DFT results

Task: estimate the HSE result for Sc2Co9Ga (P4/mmm).
Answer: energy of formation -0.3 eV/atom

Q: What does SevenNet-l3i5 (machine-learned potential) give for Ag1 Cu1 Ga4 Ni1 Pt1 (Pmm2)?
A: The energy of formation is -0.2 eV/atom.

Q: What does PET-MAD-S 1.6 (machine-learned potential) give for ordered Hf0.5Zr0.5NbGa (P4/mmm)?
A: The energy of formation is -0.5 eV/atom.

Q: What does GGA-PBEsol give for In2 N1 Sb1 (P3m1)?
A: The energy of formation is 0.1 eV/atom.

Task: estimate the PET-OMAD-S (machine-learned potential) result for Ta4 Ti5 (I4/mmm).
Answer: energy of formation 0.1 eV/atom

Q: What does BEEF-vdW give for Al1 In3 Sc1 Te6 Y1 (P1) (remark: doubtful: it includes the strain energy of another functional's geometry)?
A: The energy of formation is -0.7 eV/atom.

Q: What does GGA-PBEsol give for UPSe (P4/nmm)?
A: The energy of formation is -0.9 eV/atom.

Task: estimate the r²SCAN result for trirutile Ta2VO6 (remark: not the ground state).
Answer: energy of formation -3.0 eV/atom